{"formula": "BiMnGaO5", "sg": "Pbam", "case": "(001) surface, ending in half a plane of Bi2O2 over MnO2", "xc": "r2SCAN+U", "lowest empty surface level below the bottom of the conduction band [eV]": 0.30, "azimuthally averaged tensile surface stress [N/m]": 1.2}